Simulation summary

## amorphous multicomponent oxide with In, Ga and Zn cations in a mole ratio of 3:1:2, O atom (neighbours In at 2.05 Å (which has 5 O), In at 2.09 Å (6 O), In at 2.13 Å (6 O); 2.41 Å from the defect) at interstitial H (charge -1; as H on metal; nearest metals Zn at 1.7 Å, In at 1.9 Å, In at 2.2 Å, In at 2.8 Å and In at 3.2 Å)
LAK ΔSCF on r2SCAN geometries results
remark: not checked against measurements; a learned potential made the glass; usually not the lowest form at this charge; without the cell's charged background, about 0.2 eV higher per unit of positive charge
O 1s XPS binding energy shift vs. the mean over O atoms in the defect-free film: -0.54 eV

## Si(111) with a full monolayer of Cl, one bound to each top Si atom, O atom (in O2Ru; bonded to Ru) of reacted RuO4 (split into ClO2Ru (with Cl from the slab, on Si) and 2 × O (on Si)), 0.87 nm⁻² coverage
PBEsol ΔSCF on r2SCAN+rVV10 geometries results
remark: not checked against measurements; other products may be lower; less sure, as electrons probably drifted into a level that the hole pulls down
O 1s binding energy minus that of O bonded to Ru in gaseous RuO4: -2.31 eV

## amorphous oxide of In and Ga in the atomic ratio 1:2, O atom (neighbours Ga at 1.89 Å (which has 6 O), In at 2.06 Å (5 O), In at 2.11 Å (5 O)), quenched structure 3, no defects
HSE06 ΔSCF on r2SCAN geometries results
remark: not checked against measurements; a learned potential made the glass
O 1s XPS binding energy shift vs. the mean over O atoms in the defect-free film: -0.45 eV

## α-Al2O3, Co_i center, charge -1, atom: O with 3 Al at 1.84 to 1.90 Å and 1 Co at 1.85 Å, 1.9 Å from the defect
HSE06 ΔSCF on r2SCAN geometries results
remark: such values missed their lab check
O 1s XPS chemical shift relative to the defect-free host: -1.15 eV

## a-HfO2/a-SiO2 stack, O atom (bonded to 2 Si at 1.65 to 1.72 Å and 1 Hf at 2.40 Å; 3.5 Å from the defect's centre; 1.5 Å into the amorphous SiO2 from the interface) at interstitial H (charge +1; 0.9 Å into the amorphous SiO2 from the interface) in a stack
PBEsol ΔSCF on HSE06 geometries results
remark: atoms' shifts narrowly missed their lab check; one small model of the interface
O 1s core-level shift relative to the same atom in the defect-free structure: 0.60 eV
initial-state contribution to the O 1s core-level shift relative to the same atom without the defect: 0.50 eV
O 1s chemical shift due to final-state effects, relative to the same atom in the defect-free system: 0.10 eV

## pristine (001) facet of C54-type TiSi2, O atom (in Cl2MoO; bonded to Mo, and to Si and Ti of the surface) of reacted MoOCl4 (split into Cl2Mo (on Si and Ti), O (on Si and Ti) and 2 × Cl (on Ti)), 0.64 nm⁻² coverage
r2SCAN ΔSCF on r2SCAN+rVV10 geometries results
remark: not checked against measurements; the thin slab distorts; the surface is metastable, as it has a lower form; other products may be lower
ΔBE(O 1s) vs. O bonded to Mo in MoOCl4(g) (adsorbate-free surface work function Φ added): -5.17 eV
O 1s BE shift, initial-state part (adsorbate-free surface WF added, reference: O bonded to Mo in gas-phase MoOCl4): -3.13 eV
O 1s BE shift due to final-state effects, referenced to O bound to Mo in MoOCl4 vapor (WF of the adsorbate-free surface added to the BE): -2.04 eV

## amorphous In-Zn oxide (In:Zn = 2:1), O atom (neighbours Zn at 1.88 Å (which has 5 O), Zn at 1.90 Å (4 O), In at 2.05 Å (5 O)), defect-free, quenched sample 8
HSE06 ΔSCF on r2SCAN geometries results
remark: not checked against measurements; a learned potential made the glass
O 1s XPS binding energy shift vs. the mean over O atoms in the defect-free film: -0.70 eV

## amorphous oxide of In and Zn in the atomic ratio 1:1, O atom (neighbours Zn at 1.94 Å (which has 3 O), Zn at 2.00 Å (4 O), In at 2.21 Å (6 O), In at 2.25 Å (6 O); 2.89 Å from the defect) at an O vacancy holding two H (charge 0; as two H on metals; the missing O was bonded to 3 In; nearest metals In at 1.9 Å, In at 2.3 Å, In at 2.4 Å, Zn at 3.2 Å and Zn at 3.3 Å)
LAK ΔSCF on r2SCAN geometries results
remark: not checked against measurements; a learned potential made the glass; includes a lasting rearrangement of the glass
O 1s XPS binding energy shift vs. the mean over O atoms in the defect-free film: -0.10 eV

## A-La2O3, Hf_La–N_O pair, charge -2, on the O site with 4 La at 2.37 to 2.45 Å, atom: O with 1 Hf at 2.23 Å, 4 La at 2.75 to 2.80 Å and 2 O at 2.81 Å, 2.2 Å from the defect
PBEsol ΔSCF on r2SCAN geometries results
remark: such values missed their lab check
O 1s core-level shift relative to the same site in the perfect crystal: -0.03 eV
O 1s core-level binding energy shift relative to the average over O sites in the perfect crystal: -0.29 eV

## Ti3AlC(001)/amorphous HfO2/Ti3AlC(001), O atom (bonded to 2 Hf at 1.91 to 1.99 Å with an angle of 122°; 2.2 Å from the defect's centre; 2.3 Å into the amorphous HfO2 from the electrode's outer plane) at a Ti vacancy (in the electrode's outer plane) in a stack
PBEsol ΔSCF on r2SCAN geometries results
remark: atoms' shifts narrowly missed their lab check; one small model of the interface; the stack's own moments are left out
O 1s core-level shift relative to the same atom in the defect-free structure: -0.39 eV
initial-state contribution to the O 1s core-level shift relative to the same atom without the defect: -0.62 eV
O 1s chemical shift due to final-state effects, relative to the same atom in the defect-free system: 0.23 eV

## amorphous oxide of Ga and Zn in the atomic ratio 1:5, O atom (neighbours Zn at 1.91 Å (which has 4 O), Zn at 1.99 Å (4 O), Zn at 2.02 Å (4 O), Zn at 2.49 Å (5 O)), quenched structure 7, no defects
HSE06 ΔSCF on r2SCAN geometries results
remark: not checked against measurements; a learned potential made the glass
O 1s XPS binding energy shift vs. the mean over O atoms in the defect-free film: -0.32 eV

## amorphous In-Ga-Zn oxide (In:Ga:Zn = 5:1:6), O atom (neighbours Ga at 1.89 Å (which has 4 O), Zn at 1.96 Å (4 O), In at 2.24 Å (5 O), Zn at 2.27 Å (5 O)), defect-free, quenched sample 6
LAK ΔSCF on r2SCAN geometries results
remark: not checked against measurements; a learned potential made the glass
O 1s XPS binding energy shift vs. the mean over O atoms in the defect-free film: 0.42 eV